Relaxed structures from a DFT study of these cases:
- atomic N on the Si-terminated NbSi2(10-12) surface; 1.0 N atoms/nm²
- subsurface interstitial N under the Si-terminated NbSi2(10-12) surface; 1.0 N atoms/nm²
- inward diffusion of N at the Si-terminated NbSi2(10-12) surface; 1.0 N atoms/nm²
- outward diffusion of N at the Si-terminated NbSi2(10-12) surface; 1.0 N atoms/nm²
- the transition state for diffusion of N into the Si-terminated NbSi2(10-12) surface; 1.0 N atoms/nm²

They can include metastable forms, forms that only their symmetry keeps from distorting, and reference structures, such as a clean host or a free molecule. Many lattices were held, and may come from another functional. Learned potentials proposed many of the starting structures, and made any amorphous part.

A slab (1 N, 24 Nb and 52 Si atoms), relaxed in rev-vdW-DF2 with the first 24 atoms held:
77
Lattice="9.6135 0 0 0 10.6258 0 0 0 23.9" pbc="T T F"
Si 1.15 6.619 5.537
Si 5.957 6.619 5.537
Si 3.553 10.208 5.5
Si 8.36 10.208 5.5
Si 2.403 2.51 5.987
Si 7.21 2.51 5.987
Si 3.657 5.579 6.362
Si 8.464 5.579 6.362
Nb 1.202 9.098 6.381
Nb 6.008 9.098 6.381
Nb 0 1.47 6.812
Nb 4.807 1.47 6.812
Nb 1.202 4.468 7.243
Nb 6.008 4.468 7.243
Si 3.657 7.987 7.262
Si 8.464 7.987 7.262
Si 2.403 0.43 7.637
Si 7.21 0.43 7.637
Si 3.553 3.358 8.124
Si 8.36 3.358 8.124
Si 1.15 6.947 8.087
Si 5.957 6.947 8.087
Si 0 9.874 8.573
Si 4.807 9.874 8.573
Si 1.247 2.301 8.93
Si 6.058 2.301 8.923
Nb 3.591 5.84 8.98
Nb 8.404 5.842 8.987
Nb 2.398 8.819 9.423
Nb 7.206 8.818 9.425
Nb 3.596 1.192 9.836
Nb 8.405 1.19 9.832
Si 1.242 4.722 9.82
Si 6.059 4.714 9.808
Si 0.003 7.811 10.245
Si 4.808 7.813 10.254
Si 1.149 0.088 10.74
Si 5.95 0.082 10.705
Si 3.536 3.68 10.664
Si 8.358 3.685 10.657
Si 2.349 6.647 11.149
Si 7.172 6.645 11.17
Nb 5.994 2.589 11.537
Nb 1.188 2.583 11.554
Si 3.659 9.695 11.566
Si 8.457 9.699 11.563
Nb 4.788 5.584 11.915
Nb 9.596 5.577 11.965
Si 3.646 1.499 12.425
Si 8.453 1.487 12.427
Nb 5.99 8.589 12.515
Nb 1.208 8.596 12.571
Si 2.393 4.533 12.786
Si 7.231 4.518 12.762
Si 5.964 0.499 13.211
Si 1.09 0.459 13.327
Si 3.526 7.392 13.277
Si 8.429 7.473 13.254
Si 9.595 3.332 13.799
Si 4.789 3.366 13.762
Si 5.94 6.208 14.127
Nb 3.561 9.937 14.146
Nb 8.288 9.951 14.143
Si 1.192 6.341 14.254
Nb 2.4 2.35 14.515
Nb 7.2 2.347 14.515
N 1.896 9.246 14.823
Nb 3.602 5.296 14.927
Nb 8.351 5.283 14.94
Si 0.018 1.371 15.339
Si 0.469 8.442 15.295
Si 5.943 9.797 15.299
Si 4.807 1.432 15.37
Si 7.346 7.688 15.434
Si 4.556 7.707 15.562
Si 1.126 4.363 15.727
Si 5.95 4.318 15.751
